DFT results

With DFT (LDA), we obtain for an atomically thin sheet of MnBi₂Te₄ in No. 166 (number of layers: 2) an E_vac − E_VBM of 4.73 eV.
With rSCAN, we obtain for a MgZnO₂(10-10) slab in No. 166 (d_slab = 5.2 Å) an E_vac − E_VBM of 4.09 eV.